Simulation summary

| Crystal | System | Theory | Remark | Result |
|---|---|---|---|---|
| breaking of the Zr-O bond in a cluster model of ZrO2, Zr(OH)3-OZr(OH)3, on reaction with H2PO4⁻ in the aqueous phase | 3 extra explicit H2O, [etchant] = 1 M, incoming ligand coordinates to the metal first | PBE0-D3(BJ)/SMD//B3LYP-D4 | this method missed its lab check; in ωB97M-V/SMD it lies below a neighboring minimum, so is no barrier from that side; includes the metal's uptake of water; the metal may hold too few waters; forms with a further bridge, which can be much lower, were left out | relative Gibbs energy of TS2 (hydrogen transfer, 25 °C, separated reactants as zero) -73.8 kJ/mol |
| the aqueous cleavage of the Sn-O bond of SnF3-OSi(OH)3 (a cluster model of a silicate of Sn) by H3PO4 | 3 further explicit waters, etchant at 1 mol/L, a path on which the metal first binds the new group | LC-ωPBE-D3(BJ)/SMD//B3LYP-D4 | this method missed its lab check; in ωB97M-V/SMD it lies below a neighboring minimum, so is no barrier from that side; includes the metal's uptake of water; the metal may hold too few waters; forms with a further bridge, which can be much lower, were left out | relative Gibbs energy of TS2 (hydrogen transfer, 25 °C, separated reactants as zero) -118.2 kJ/mol |
| the aqueous cleavage of the In-As bond of In(OH)2(H2O)-AsH2 (a cluster model of InAs) by water | no further explicit waters, etchant at 1 mol/L, hydrolysis | ωB97M-V/C-PCM//B3LYP-D4 | this method missed its lab check; in ωB97M-V/SMD it lies below a neighboring minimum, so is no barrier from that side; includes the metal's uptake of water; the metal may hold too few waters | ΔG‡(TS2) with respect to the separated reactants for In–As bond scission at 25 °C 72.1 kJ/mol |